Calculated properties

We ran r2SCAN+rVV10 on lone hafnium adatom on suspended monolayer graphene with a single C vacancy whose 3 bordering atoms are all nitrogen substitutionals (adatom at its binding site) (remark: the spin state depends on the k-mesh) and found that its atomic moment of hafnium by Hirshfeld analysis is 1.22 μB and its total magnetisation is 2.96 μB.